First-principles data

When Zr2Br3ClI4 (space group P1) is calculated with rev-vdW-DF2, the enthalpy of formation is -1.51 eV per atom.
We ran PBEsol on trigonal Pd3Co5 (11-20) (space group P3m1) (d_slab = 6.5 Å) and found that its electronic DOS in a window of about ±0.2 eV centered on the Fermi energy is 1.140 states/eV per atom, its near-E_F spin polarization is -71.64 % and its maximum spin magnetic moment on a single atom is 1.992 μ_B.
We ran HSE06 on a neutral Ti antisite on the Ta site in rhombohedral NbTaTi2C3 (space group R3m) (vs. pure elements, 28 atoms/cell) (remark: doubtful: it includes the strain energy of another functional's geometry) and found that its E_form is -0.44 eV.
When a Sn-for-Pt substitution in damiaoite (In2Pt) (25% Sn doping) is calculated with optB88-vdW, the electronic DOS in a window of about ±0.4 eV centered on the Fermi energy is 0.339 states/eV per atom.
We ran HSEsol on orthorhombic CdRb2O2 (010) (space group Pbcn) (d_slab = 9.5 Å) and found that its calculated electronic band gap is 1.98 eV.
We ran LDA+U on a Hg-for-Ga substitution in alpha-GaCuO2 (14.3% Hg doping) and found that its total magnetic moment per cell is 1 μ_B and its maximum spin magnetic moment on a single atom is 0.129 μ_B.
When trigonal GaRhMg (space group P31m) is calculated with r²SCAN+rVV10, the electronic DOS in a window of about ±0.4 eV centered on the Fermi energy is 0.379 states/eV per atom.
When a neutral I-site vacancy (next to 3 Ge) in a sheet of SrGe2I6 (27-atom supercell) is calculated with HSE12s, the E_vac − E_VBM is 4.75 eV.
When monoclinic Cs3BAs2 (space group C2/c) is calculated with PBEsol, the bulk modulus K is 15 GPa.
We ran PBEsol on rhombohedral MgSr5 (space group R32) and found that its electronic DOS in a window of about ±0.4 eV centered on the Fermi energy is 1.341 states/eV per atom.
When NaDySe2 (space group R-3m) is calculated with HSE06 (remark: doubtful: the run may have ended in a false, metastable or unconverged electronic or spin state), the electronic DOS in a window of about ±0.2 eV centered on the Fermi energy is 0.686 states/eV per atom and the near-E_F spin polarization is -100 %.
We ran TASK on rhombohedral AlInSc2N4 (space group R3m) and found that its calculated maximum gap around the Fermi energy is 1.833 eV and its calculated electronic gap between occupied and empty levels is 1.833 eV.
When a neutral F-site vacancy (4-fold site) in trigonal RbCsTeF6 (space group P3) (27-atom supercell) is calculated with LDA, the total magnetic moment per cell is 1 μ_B and the maximum spin magnetic moment on a single atom is 0.584 μ_B.
We ran MS-PBEl on a neutral Fe antisite on the Co site in hexagonal CoFeSi (space group P-62m) (27-atom supercell) and found that its electronic DOS in a window of about ±0.4 eV centered on the Fermi energy is 0.478 states/eV per atom, its near-E_F spin polarization is -47.05 %, its total magnetic moment per cell is 27.95 μ_B and its maximum spin magnetic moment on a single atom is 2.458 μ_B.
When orthorhombic Ga2AgPtSr (space group Cmme) is calculated with PBEsol, the electronic DOS in a window of about ±0.4 eV centered on the Fermi energy is 0.521 states/eV per atom.
When delafossite CuScO2 (11-20) (space group R-3m) (d_slab = 9.6 Å) is calculated with HISS, the E_vac − E_CBM is 1.30 eV.
When Ag substituting for Ni (5-fold site) in Sr2CuNi3Sb4 (space group C222) (1 in 9) is calculated with HSE06, the substitution energy is 0.57 eV.
When a neutral N antisite on the Ga site in trigonal Ga6Zr10N (space group P-31m) (vs. pure elements, 34 atoms/cell) is calculated with r2SCAN, the E_form is -0.09 eV.
We ran LDA on a Te-for-Zn substitution in wurtz-stannite ZnCu2SiS4 (1 out of 4) (remark: doubtful: it includes the strain energy of another functional's geometry) and found that its substitution energy is 3.36 eV.
When a neutral Rh-site vacancy (next to 12 Rh) in tetragonal Rh4Fe (space group I4/mmm) (25-atom supercell) is calculated with PBEsol (remark: not the ground state), the electronic DOS in a window of about ±0.4 eV centered on the Fermi energy is 1.357 states/eV per atom, the near-E_F spin polarization is 3.88 % and the maximum spin magnetic moment on a single atom is 2.511 μ_B.
We ran HISS on the (001) surface of NbAu2 (space group I4/mmm) (18.1 Å film) and found that its calculated electronic band gap is 0.00 eV.
When orthorhombic K4Cs2IBr5 (space group Cmmm) is calculated with r2SCAN, the Θ_D (elastic) is 136.6 K.
We ran TM on a neutral Nb-site vacancy (site 2 of 4) in cubic RuNb15 (space group Pm-3m) (Nb-rich limit, 32-atom supercell) (remark: doubtful: it includes the strain energy of another functional's geometry) and found that its E_form is 2.61 eV.
When trigonal Ag2PdY3 (11-20) (space group P-3m1) (d_slab = 5.0 Å) is calculated with HSEsol, the calculated electronic band gap is 0.00 eV.
When a Cu-for-Ni substitution in tetragonal AlNi2V (space group P4/mmm) (1 out of 16) is calculated with r2SCAN, the unit-cell edge length a is 2.654 Å, the unit-cell edge length c is 6.678 Å, the ⟨d⟩ from the doped site to its 12 NNs is 2.578 Å and the relative change in volume per atom is 0.497 %.
When an I-for-Br substitution (site 1 of 8) in triclinic RbBr4 (space group P1) (1 out of 24) is calculated with HSE06 (remark: doubtful: this method may have relaxed the cell to another structure than the given one), the calculated maximum gap around the Fermi energy is 3.171 eV and the calculated electronic gap between occupied and empty levels is 3.171 eV.
When trigonal Zn3MgS2Te2 (space group P3m1) is calculated with r2SCAN, the unit-cell edge length a is 4.121 Å and the unit-cell edge length c is 27.06 Å.
We ran TASK on the (100) surface of W6Mo (space group I4/mmm) (7.9 Å film) and found that its electronic DOS in a window of about ±0.2 eV centered on the Fermi energy is 0.921 states/eV per atom.
When a free-standing 2D crystal of trigonal H2CoO2 (space group P-3m1) (number of layers: 2) is calculated with rMGGAC, the near-E_F spin polarization is -100 % and the maximum spin magnetic moment on a single atom is 2.768 μ_B.
When Ta substituting for Hf in Hf3Zn3N (space group Fd-3m) (1 in 12) is calculated with PET-OMAD-S (machine-learned potential), the substitution energy is 0.60 eV.
We ran PBEsol on Mn substituting for Si in wadsleyite (Mg2SiO4) (space group Imma) (1 in 8) (remark: doubtful) and found that its calculated maximum gap around the Fermi energy is 0.957 eV. In experiments on undoped Mg2SiO4 (forsterite, Pnma), the band gap is 8.8 eV.
When neutral interstitial K in tetragonal Na2KCsTe2 (space group P4mm) (24-atom supercell) is calculated with HSE06, the calculated maximum gap around the Fermi energy is 2.541 eV and the calculated electronic gap between occupied and empty levels is 0.000 eV.